Crystal, Space group, Method, Remark, Energy of mixing from ErAu2Sn and ErRu2Sn in the Fm-3m structure [meV/atom]
ErRuAuSn, I-4m2, HSE12s, doubtful: the cell and its end members may not have kept one structure, 218.9